| Crystal | Case | Theory | Remark | (+1/0) charge transition level above the a-InGaZnO₄ VBM [eV] |
|---|---|---|---|---|
| N_O near the a-SiO₂/a-InGaZnO₄ interface | 1.3 Å deep in the a-SiO₂ layer measured from interface 1, bonded to 2 Si and 1 Zn | TASK | one site in one model; one charge is only metastable; the same calculation in HSE06 missed its lab check | -0.28 |